First-principles data

| Formula | Symmetry | System | Functional | Remark | Result |
|---|---|---|---|---|---|
| Cs₄RbLiO₂Se | P4/mmm | - | r2SCAN | - | heat of formation -1.28 eV/atom |
| Ca₄BiTe₂Br | Cmme | - | vdW-DF-cx | doubtful: it includes the strain energy of another functional's geometry | heat of formation -1.63 eV/atom |
| BaSrCaFeO₆ | F4̄3m | - | LDA | - | average DOS within approximately ±0.2 eV of the Fermi level 0.424 states/eV per atom; spin polarization P close to the Fermi level -75.90 %; maximum atom-resolved spin moment 2.240 Bohr magnetons |
| Y₂Sc₂O | P4/mmm | under 8 GPa | OFR2 | - | cell volume per atom 19.4 Å3/atom |
| Al5Ga3N8 | C222 | -0.75% uniaxial strain along [100] | TASK | doubtful | hole effective mass (harmonic mean over directions) 0.575 m0 |
| La₄FeCuCo₂Ge₈ | Cm | - | vdW-DF2 | - | average DOS within approximately ±0.4 eV of the Fermi level 0.589 states/eV per atom |
| ordered Cd₀.₆Zn₀.₄S | I4̄m2 | - | MACE-MPA-0 (machine-learned potential) | - | heat of formation -0.70 eV/atom |
| Ir₆NiRu | Cmmm | biaxially strained by +2.4% in the (001) plane, cell otherwise fixed | MACE-MPA-0 (machine-learned potential) | - | E_strained − E_unstrained 41.37 meV atom⁻¹; direction-averaged in-plane stress σip (positive for tension) 18.32 GPa |
| ordered In₀.₂Al₀.₈P₀.₈As₀.₂ | Imm2 | - | r2SCAN | doubtful | hole effective mass (harmonic mean over directions) 0.370 m0 |
| SrRuTeO6 | P312 | -0.75% biaxial strain in the (0001) plane | HISS | - | maximum atom-resolved spin moment 1.393 Bohr magnetons |
| Pb₂Hg₂ZnSe₅ | I4̄m2 | using the Cd₂Hg₂ZnSe₅ cell parameters | SCAN | - | calculated direct band gap 0.873 eV |
| CrCo₂ | Cmcm | +2% isotropic strain within the (001) plane | HSE06 | - | average DOS within approximately ±0.2 eV of the Fermi level 0.614 states/eV per atom; E_strained − E_unstrained 14.46 meV atom⁻¹; direction-averaged in-plane stress σip (positive for tension) 10.93 GPa |